{"formula": "Mn4Ac6P4O7", "sg": "P-4m2", "xc": "r2SCAN meta-GGA", "cell volume per atom [Å^3/atom]": 19.9}